First-principles data

1. Zr$_8$Pd$_3$In (P4/mmm): r²SCAN magnetization M 0.00 μB per atom
2. Zr5CuSn3 (P63/mcm), (10-12) surface: r²SCAN surface energy per unit area 1.63 J/m^2
3. Ag$_2$HgSiSe$_4$ (I$\bar{4}$): TASK calculated E$_g$,dir^TASK − E$_g$,fund^TASK 0.14 eV
4. In$_{32}$BP$_{31}$ (P$\bar{4}$3m): r2SCAN+rVV10 E$_{form}$ -0.29 eV/atom